{"compound": "4H-SiC", "space_group": "P63mc", "system": "Cl on C's site, 4H polytype, charge +3, C3v symmetry, atom: the defect's Cl, with 4 Si as neighbours", "method": "DFT-r2SCAN", "highest single-atom vibrational wavenumber with all other atoms frozen [cm^-1]": 297, "second-highest vibrational wavenumber from the single-atom partial Hessian (all other atoms frozen) [cm^-1]": 296, "Einstein wavenumber along the softest principal axis (all other atoms fixed) [cm^-1]": 295}